Sn2SiSe3S (Cm), Cm order with 39% unlike pairs | Hartree-Fock (remark: doubtful: it includes the strain energy of another functional's geometry) | ΔE relative to the Cm ordered structure (56% unlike pairs) 8.554 meV/atom